Na2TaSBr5 (I4mm) by r2SCAN+rVV10 (remark: doubtful) → effective mass of electrons 0.98 m0
BaRh2GeAs (I4mm), +3% biaxial strain in the (001) plane by MACE-MPA-0 (machine-learned potential) (remark: without LO-TO splitting) → highest Γ-point phonon frequency 208 cm^-1
LaLu2NO2 (P-3m1) by MACE-MPA-0 (machine-learned potential) → arithmetic mean of the Voigt and Reuss shear moduli 91.26 GPa, polycrystalline Young's modulus (Hill) 227.4 GPa, second-order elastic constant C11 278.5 GPa, second-order elastic constant C12 79.95 GPa, second-order elastic constant C13 93.91 GPa, second-order elastic constant C33 251.4 GPa
PtNi3S6 (R3) by PBEsol → lowest zone-center optical phonon frequency (negative if imaginary) 131.9 cm^-1
SrCu2Te2 (I4/mmm), -1.2% uniaxial strain along [100] by rev-vdW-DF2 (remark: without LO-TO splitting) → highest Γ-point phonon frequency 144 cm^-1
In4Ga3P3As4 (R3m) by r²SCAN → average volume per atom 24.9 Å³/atom
BaCuInSi2 (I-4m2) by HISS → computed band gap 0.00 eV
InGaAl3N5 (R3m) by r2SCAN+rVV10 → formation enthalpy -1.09 eV atom⁻¹
InSiS3 (P-31m), -0.5% biaxial strain in the (0001) plane by LDA → average volume per atom 20.6 Å³/atom
CoSi (cobalt monosilicide) (Pnma), +2.4% biaxial strain in the (001) plane by LDA → electronic DOS in a window of about ±0.2 eV centered on the Fermi energy 0.714 states/eV per atom
Ag2Ga2GeO6 (C2/m) by PBEsol (remark: doubtful) → ε_s 9.1
Mg8Se5S3 (I4/mmm) by PET-OMAD-S+D3(BJ) (machine-learned potential) → formation energy referenced to the Fm-3m phases of MgS and MgSe 17.96 meV/atom